DFT results

GaP in P-6m2 was studied in PBEsol, where its DOS near E_F (about ±0.2 eV) equals 0.401 states/eV per atom and its structural energy difference relative to the R-3m form equals 353.2 meV/atom.
ScNiAs in F-43m was studied in mBJ, where its hole effective mass m_h* harmonically averaged over directions equals 0.290 m_0.